{"compound": "slab model of the orthorhombic Pca21 HfO₂ (011) surface (free-standing, 8 cation layers)", "system": "polar axis c, with 1 × (O²⁻ added on the positive face and O²⁻ taken off on the negative face) per 37 Å² cell", "method": "LDA on r2SCAN+rVV10 geometries", "remark": "not checked against measurements", "energy of the crystal that it was cut from relative to the bulk monoclinic (P21/c) phase [meV per cation]": 48.6}